Computed values

compound & system & functional & remark & result \\
\hline
amorphous InGaZnO4 (cooled at 270 K/ps) & O atom (bonded to 2 In, 1 Ga and 1 Zn at 1.86 to 2.42 Å), defect-free, quenched sample 7 & r2SCAN with semicore states & such values missed their lab check; a learned potential made the glass & ¹⁷O quadrupole coupling constant (C_Q) 3.49 MHz \\
non-crystalline Ga-Zn oxide of metal composition Ga:Zn = 1:5 & O atom (bonded to 1 Ga and 2 Zn; 2.90 Å from the defect) at an O vacancy (charge 0; the missing O was bonded to 1 Ga and 2 Zn; nearest metals Ga at 1.6 Å, Zn at 1.6 Å, Zn at 1.7 Å, Zn at 3.2 Å and Ga at 3.3 Å) & HSE06 on r2SCAN geometries & such values missed their lab check; a learned potential made the glass & ¹⁷O quadrupole coupling constant (C_Q) 4.80 MHz \\
amorphous In-Ga-Zn-O (In:Ga:Zn = 3:1:1) & O atom (bonded to 4 In; 2.84 Å from the defect) at interstitial H (charge -1; as H on metal; nearest metals Ga at 1.7 Å, In at 1.8 Å, Zn at 2.7 Å, In at 3.2 Å and In at 3.3 Å) & HSE06 on r2SCAN geometries & such values missed their lab check; a learned potential made the glass; usually not the lowest form at this charge & ¹⁷O quadrupole coupling constant (C_Q) 1.83 MHz \\
amorphous In-Ga-Zn-O (In:Ga:Zn = 10:1:1) & O atom (bonded to 3 In; 3.15 Å from the defect) at an O vacancy holding two H (charge +2; as one H on metal and a hydroxyl; the missing O was bonded to 4 In; nearest metals In at 2.1 Å, In at 2.2 Å, In at 2.3 Å, In at 2.3 Å and In at 3.4 Å) & r²SCAN & such values missed their lab check; a learned potential made the glass & ¹⁷O quadrupole coupling constant (C_Q) 3.75 MHz; quadrupole asymmetry parameter η 0.22 \\
amorphous In-Ga-Zn-O (In:Ga:Zn = 1:3:2) & O atom (bonded to 2 In and 1 Ga; 3.17 Å from the defect) at interstitial H (charge -1; as a hydroxyl; nearest metals Zn at 2.4 Å, Zn at 2.5 Å, Zn at 2.8 Å, In at 2.9 Å and Ga at 2.9 Å) & r²SCAN & such values missed their lab check; a learned potential made the glass; metals trap two of the electrons, and in HSE06 such forms are almost never as stable as charge +1 & ¹⁷O quadrupole coupling constant (C_Q) 4.24 MHz; quadrupole asymmetry parameter η 0.54 \\
amorphous In-Ga-Zn-O (In:Ga:Zn = 4:2:3) & O atom (bonded to 1 In and 2 Zn; to 2 In and 2 Zn without the defect; 2.80 Å from the defect) at an O vacancy holding one H (charge -1; as H on metal; the missing O was bonded to 1 In, 1 Ga and 1 Zn; nearest metals Zn at 1.8 Å, In at 1.8 Å, In at 2.8 Å, In at 2.9 Å and Ga at 3.1 Å) & LAK on r2SCAN geometries & such values missed their lab check; a learned potential made the glass; metals trap two of the electrons, and in HSE06 such forms are almost never as stable as charge +1 & ¹⁷O quadrupole coupling constant (C_Q) -2.38 MHz \\
amorphous In-Ga-Zn-O (In:Ga:Zn = 2:1:1) & O atom (bonded to 2 In, 1 Ga and 1 Zn at 1.99 to 2.15 Å), defect-free, quenched sample 1 & HSE06 on r2SCAN geometries & such values missed their lab check; a learned potential made the glass & ¹⁷O quadrupole coupling constant (C_Q) -0.61 MHz \\
non-crystalline Ga-Zn oxide of metal composition Ga:Zn = 5:1 & O atom (bonded to 2 Ga and 1 Zn at 1.88 to 1.99 Å), defect-free, quenched sample 2 & HSE06 on r2SCAN geometries & such values missed their lab check; a learned potential made the glass & ¹⁷O quadrupole coupling constant (C_Q) 3.06 MHz \\
amorphous In-Ga-Zn-O (In:Ga:Zn = 2:2:1) & O atom (bonded to 2 In and 1 Ga; 1.49 Å from the defect) at interstitial H (charge -1; as a hydroxyl; nearest metals In at 2.5 Å, In at 2.7 Å, Ga at 2.8 Å, In at 2.8 Å and In at 2.9 Å) & HSE06 on r2SCAN geometries & such values missed their lab check; a learned potential made the glass; metals trap two of the electrons, and in HSE06 such forms are almost never as stable as charge +1 & ¹⁷O quadrupole coupling constant (C_Q) 3.40 MHz \\
amorphous In-Ga-Zn-O (In:Ga:Zn = 1:1:2) & O atom (bonded to 2 In, 1 Ga and 1 Zn; 3.85 Å from the defect) at interstitial H (charge -1; as H on metal; nearest metals Zn at 1.7 Å, Ga at 1.7 Å, Zn at 2.9 Å, Zn at 3.0 Å and In at 3.3 Å) & HSE06 on r2SCAN geometries & such values missed their lab check; a learned potential made the glass; usually not the lowest form at this charge; includes a lasting rearrangement of the glass & ¹⁷O quadrupole coupling constant (C_Q) 3.08 MHz \\
non-crystalline In-Ga oxide of metal composition In:Ga = 3:1 & O atom (neighbours Ga at 1.86 Å (which has 3 O), In at 2.13 Å (5 O), In at 2.21 Å (5 O); 1.88 Å from the defect) at an O vacancy holding one H (charge -1; as H on metal; the missing O was bonded to 3 In and 1 Ga; nearest metals Ga at 1.3 Å, In at 1.7 Å, In at 2.6 Å, In at 2.6 Å and In at 3.7 Å) & r²SCAN & such values missed their lab check; a learned potential made the glass; metals trap two of the electrons, and in HSE06 such forms are almost never as stable as charge +1; the sign means little, as η is near 1 & ¹⁷O quadrupole coupling constant (C_Q) 4.01 MHz; quadrupole asymmetry parameter η 0.94 \\
amorphous In-Zn oxide (In:Zn = 1:5) & O atom (bonded to 1 In and 3 Zn; 2.91 Å from the defect) at interstitial H (charge -1; as H on metal; nearest metals Zn at 1.6 Å, Zn at 1.7 Å, Zn at 2.4 Å, Zn at 2.6 Å and Zn at 3.1 Å) & LAK on r2SCAN geometries & such values missed their lab check; a learned potential made the glass; usually not the lowest form at this charge & ¹⁷O quadrupole coupling constant (C_Q) -2.72 MHz \\
non-crystalline In-Ga oxide of metal composition In:Ga = 1:5 & O atom (bonded to 3 Ga; 3.97 Å from the defect) at interstitial H (charge +1; as a hydroxyl; nearest metals Ga at 2.5 Å, Ga at 2.5 Å, Ga at 2.7 Å, Ga at 2.8 Å and Ga at 3.1 Å) & HSE06 on r2SCAN geometries & such values missed their lab check; a learned potential made the glass & ¹⁷O quadrupole coupling constant (C_Q) 5.62 MHz \\
amorphous In-Ga-Zn-O (In:Ga:Zn = 1:4:1) & O atom (bonded to 3 Ga and 1 Zn; 2.29 Å from the defect) at an O vacancy holding one H (charge -1; as H on metal; the missing O was bonded to 3 Ga; nearest metals Ga at 1.8 Å, Ga at 2.0 Å, Ga at 2.3 Å, In at 2.8 Å and Ga at 2.9 Å) & LAK on r2SCAN geometries & such values missed their lab check; a learned potential made the glass; metals trap two of the electrons, and in HSE06 such forms are almost never as stable as charge +1; includes a lasting rearrangement of the glass & ¹⁷O quadrupole coupling constant (C_Q) 4.12 MHz \\
non-crystalline In-Ga oxide of metal composition In:Ga = 1:2 & O atom (bonded to 2 In and 1 Ga; 3.82 Å from the defect) at interstitial H (charge -1; as a hydroxyl; nearest metals In at 2.6 Å, In at 2.7 Å, Ga at 2.9 Å, Ga at 3.0 Å and Ga at 3.2 Å) & HSE06 on r2SCAN geometries & such values missed their lab check; a learned potential made the glass; metals trap two of the electrons, and in HSE06 such forms are almost never as stable as charge +1; includes a lasting rearrangement of the glass & ¹⁷O quadrupole coupling constant (C_Q) 5.20 MHz \\
amorphous In-Ga-Zn-O (In:Ga:Zn = 1:2:1) & O atom (bonded to 1 In, 2 Ga and 1 Zn; 2.86 Å from the defect) at an O vacancy (charge +2; the missing O was bonded to 2 Ga and 1 Zn; nearest metals Zn at 2.2 Å, Ga at 2.3 Å, Ga at 2.6 Å, Zn at 3.3 Å and Zn at 3.5 Å) & LAK on r2SCAN geometries & such values missed their lab check; a learned potential made the glass & ¹⁷O quadrupole coupling constant (C_Q) -2.14 MHz \\